First-principles data

1. amorphous In-Ga-O with In:Ga = 1:2, O atom (bonded to 2 In and 2 Ga; 3.62 Å from the defect) at interstitial H (charge -1; as a hydroxyl; nearest metals Ga at 2.4 Å, Ga at 2.4 Å, Ga at 2.5 Å, Ga at 2.7 Å and In at 2.9 Å): r²SCAN (remark: such values missed their lab check; a learned potential made the glass; metals trap two of the electrons, and in HSE06 such forms are almost never as stable as charge +1; includes a lasting rearrangement of the glass) ¹⁷O quadrupolar coupling constant C_Q -3.09 MHz, electric field gradient asymmetry parameter 0.23
2. amorphous In-Ga-Zn-O (In:Ga:Zn = 3:1:1), O atom (bonded to 3 In and 1 Zn at 2.06 to 2.26 Å), defect-free, quenched sample 6: HSE06 on r2SCAN geometries (remark: such values missed their lab check; a learned potential made the glass) ¹⁷O quadrupolar coupling constant C_Q 2.30 MHz